Simulation summary

Q: What does DFT-r2SCAN give for Ce5Si3 [P6_3/mcm]?
A: The EFG tensor eigenvalue Vzz for Si is 1.07 ×10²¹ V/m² and the asymmetry parameter η of the Si EFG tensor is 0.53.